First-principles data

| crystal | symmetry | method | result |
|---|---|---|---|
| C12H8Cl2N4Ni | No. 43 | r²SCAN+rVV10 | closest C–H contact distance 1.08 Å; closest C–N contact distance 1.16 Å; closest C–C contact distance 1.38 Å; closest Ni–N contact distance 2.06 Å; closest Ni–Cl contact distance 2.40 Å |
| sodium cerium nitride (Na2CeN2) | No. 164 | r²SCAN+rVV10 | energy spacing of the two uppermost valence bands 0.55 eV |
| lead cadmium selenide (Pb3CdSe4) | No. 166 | r²SCAN+rVV10 | conduction-band effective mass 0.22 m₀ |
| La4PS2Se | No. 10 | r²SCAN+rVV10 | C11 138 GPa; C12 43.8 GPa; C13 62.4 GPa; C22 139 GPa; C23 63.0 GPa; C33 117 GPa |
| Tl3VO4 | Imm2 | r²SCAN | conduction-band density-of-states effective mass 3.2 m₀; CB effective density of states at 300 K 1.4e+20 cm^-3; CB1–CB2 separation 0.28 eV; valence-band hole effective mass 1.0 m₀; effective hole mass for density of states calculations 1.7 m₀; effective density of states in the valence band at 300 K 5.6e+19 cm^-3 |
| magnesium chromium chloride (MgCrCl4) | No. 15 | r²SCAN+U+rVV10 shifted to the HSE06 gap | n∞ 1.75; electronic contribution to the dielectric constant 3.07; refractive index at 589 nm 1.78; optical anisotropy Δn in the long-wavelength limit 0.058; birefringence Δn at 589 nm 0.068; constringence 36 |
| AgCrO6Se2 | No. 33 | r²SCAN+U | O 2p PDOS per atom integrated over occupied states 4.9; normalized first moment of the occupied O 2p projected density of states about the VBM -3.62 eV |
| thallium aluminum oxide (TlAlO2) | No. 155 | r²SCAN shifted to the HSE06 gap | energy at which direct absorption first reaches 1 per micrometre 3.76 eV; calculated E_onset − Eg 0.36 eV; energy at which direct absorption first reaches 10 per micrometre 4.09 eV; α at 589 nm (direct transitions only) 0.00 per μm; ideal PCE at 0.5 μm absorber thickness (direct transitions only) 0.3 % |